DFT results

With DD-RSH-CAM, we obtain for Sn_{Al} in AlN (remark: this method missed its lab check) a (+1/−1) level relative to the valence band maximum of 5.16 eV and a (+1/−1) level's depth below the conduction band minimum of 1.23 eV. With HSE06 at r2SCAN's lattice, we obtain for C on Si's site next to interstitial Na in alpha-quartz SiO2 (space group P3221) (charge +1, C1 symmetry, local vibrational mode: the highest of 5, in a phonon gap) (remark: its lab check passed, but had no case like this) a harmonic frequency of 1054 1/cm. With r2SCAN on HSE06 geometries, we obtain for O_{i} in cubic Y2O3 (space group Ia-3) (charge -1, spin 1/2, about C1 symmetry, nucleus: O with 4 Y at 2.24 to 2.34 Å and 1 O at 2.29 Å, 2.29 Å from the atom with the most spin) (remark: this charge is never the stable one; in a test radical the isotropic part was over 25% off the all-electron value) a ¹⁷O A_iso of -64.3 MHz and a ¹⁷O dipolar hyperfine coupling T (A∥ = a_iso + 2T) of -44.2 MHz. With ωB97M-V//ωB97X-D3(BJ), we obtain for gaseous La(OH)⁻ (anion of: hydroxolanthanum) a lowest-energy spin multiplicity of 2. With HISS, we obtain for one Cl atom replacing one O atom in amorphous In-Ga oxide (In:Ga atomic ratio 1:5) (site: O, original coordination: 3 Ga (1.87, 1.91, 1.92 Å), Fermi level: CBM, reference states: ½Cl2 and ½O2) (remark: a learned potential made the glass; not checked against measurements; one site in one model) an E_form, charge state +1 of 2.96 eV and an E_form, charge state -1 of 4.18 eV. Calculations on the reaction Ir(EtCp)(CO)2* → Ir(EtCp)(CO)* + CO* on Ir(111) with harmonic transition-state theory on RPBE//rev-vdW-DF2 yield a decadic logarithm of the forward rate coefficient in s⁻¹ at 200 °C of 13.0, a decadic logarithm of the forward rate coefficient in s⁻¹ at 300 °C of 13.1, a decadic logarithm of the forward rate coefficient in s⁻¹ at 400 °C of 13.1, a lg(k_rev/s⁻¹) at 300 °C, site-normalised, unit coverages of 2.1 and a log10 of the reaction probability per incident gas molecule at 300 °C of 0.0. With r2SCAN ΔSCF on HSE06 geometries, we obtain for a Ga atom (bonded to 3 N at 1.94 to 2.09 Å and 1 Ga at 2.67 Å; 1.8 Å from the defect's centre; 0.7 Å into the GaN from the interface at the Ga face (0001) of GaN) at an N vacancy (charge -1; 1.4 Å into the GaN from the interface at the Ga face (0001) of GaN) in a stack of Si3N4 on the polar faces of GaN (remark: atoms' shifts narrowly missed their lab check; one small model of the interface) a XPS binding-energy shift of Ga 2p from the same atom's defect-free value of -0.75 eV. Calculations on the gas-phase reaction ZnMe(NHiPr) → ZnHMe + HN=CMe2 with transition-state theory on CCSD(T)//PBE0-D3(BJ) (remark: not checked against measurements) yield a log10 of the high-pressure-limit rate constant in s⁻¹ at 200 °C of -5.1, a log10 of the high-pressure-limit rate constant in s⁻¹ at 300 °C of -2.0 and a log10 of the high-pressure-limit rate constant in s⁻¹ at 400 °C of 0.2. Calculations on Si2Cl6 precursor or reactant on a fluorinated α-Al2O3(0001) surface with 15.3 bridging fluorine atoms per nm² (molecularly adsorbed at 0.73 per nm²) with RPBE-D3//r2SCAN+rVV10 (remark: not checked against measurements) yield an adsorption energy E_ads (negative = exothermic) of -0.41 eV. Calculations on a Hf atom (in C7H12HfNO; bonded to O, N and 5 C, and to 2 O of the surface) of the adsorbed product of the step O-Hf(C5H5)(NMe2)2* + H2O → O-Hf(C5H5)(NMe2)(OH)* + HNMe2 (earlier: HfCp(NMe2)3 binds at O-H and loses NMe2 as HNMe2) on hydroxylated monoclinic HfO2(-111), with 2.3 terminal OH and 2.3 bridging OH per nm² (coverage 0.76 per nm²) with HSE06 ΔSCF on r2SCAN+rVV10 geometries (remark: not checked against measurements; the product may have lower forms; less sure for a transition metal in a compound) yield a Hf 4f7/2 CLS (reference: Hf coordinated to 3 N and 5 C in a free CpHf(NMe2)3 molecule) of 0.77 eV. With RPBE on rescaled r2SCAN geometries, we obtain for a freestanding 0.66-nm-thick (112)-oriented thin film of NbP (space group I4_1md) (thickness: 6 atomic layers, surfaces: nonequivalent, top termination: Nb) (remark: functionals differ widely on its moments) a maximum magnetic moment per atomic site of 0.41 μB, a minimum local magnetic moment (negative if antiparallel to the largest) of -0.01 μB and a net magnetic moment per 12-atom cell (sum of atomic moments) of 1.20 μB. With LAK on r2SCAN geometries, we obtain for an O atom (bonded to 2 In and 1 Ga; 3.66 Å from the defect) at an O vacancy (charge +2; the missing O was bonded to 1 In, 1 Ga and 1 Zn; nearest metals Zn at 2.0 Å, In at 2.3 Å, Ga at 2.5 Å, Zn at 3.1 Å and In at 3.3 Å) in melt-quenched amorphous InGaZnO4 (quench rate 270 K/ps) (remark: such values missed their lab check; a learned potential made the glass) a ¹⁷O quadrupole coupling constant (C_Q) of 5.34 MHz. With HSE06-D3(BJ)//r2SCAN+rVV10 with a ωB97M-V cluster correction, we obtain for the reaction GeH3* + H* → GeH2* + H2(g) (elimination from an adsorbed fragment; the group's H leaves with the other site's H, and its Ge atom bonds to that site) at the two atoms of one dimer (Si-GeH3 and Si-H) on 2×1-reconstructed Si(001), otherwise H-terminated (2.36 nm² surface cell) (remark: not checked against measurements) an energy change of reaction, final state = separated products of 1.45 eV, an energy of reaction to the adsorbed products (desorption not included) of 1.37 eV and a desorption energy of the gaseous product of 0.08 eV. With r²SCAN, we obtain for Sn on W's site at the coherent twin boundary on (112) in W (space group Im-3m) (remark: not checked against measurements) a segregation energy at the site closest to the fault plane (negative = bound) of -0.222 eV and a segregation energy at the lowest-energy site near the fault (negative = bound) of -0.388 eV. Calculations on the gas-phase reaction Ru(CO)4(NMe3) → Ru(CO)3(NMe3) + CO with a collision-limit estimate on ωB97M-V//PBE0-D3(BJ) (remark: not checked against measurements) yield a log10 of the upper limit to the high-pressure-limit rate constant (s⁻¹) at 200 °C of 6.4, a log10 of the upper limit to the high-pressure-limit rate constant (s⁻¹) at 300 °C of 8.6 and a log10 of the upper limit to the high-pressure-limit rate constant (s⁻¹) at 400 °C of 10.1. Calculations on an In atom (bonded to 6 O at 2.07 to 2.38 Å; 4.7 Å into the amorphous In3GaZn2O8 from the interface) in a stack of amorphous HfO2 film on amorphous In3GaZn2O8 with PBEsol ΔSCF on HSE06 geometries (remark: atoms' shifts narrowly missed their lab check; one small model of the interface) yield a ΔBE(In 3d) vs. the amorphous In3GaZn2O8 interior mean of 0.08 eV, an initial-state (IS) term of the In 3d core-level shift (CLS) with the mean line inside the amorphous In3GaZn2O8 taken as zero of 0.10 eV and an In 3d binding-energy shift due to final-state effects (reference: average line inside the amorphous In3GaZn2O8 film) of -0.02 eV.